First-principles data

[HSE] Sr₂Ni₂OSe₂F₂ (I4/mmm, No. 139), at 12 gigapascals: density of states within about 0.2 eV of the Fermi level = 0.282 states/eV per atom
[HSE] Nb₃Mo₃Ge₂Si (P-62m, No. 189): density of states within about 0.2 eV of the Fermi level = 0.255 states/eV per atom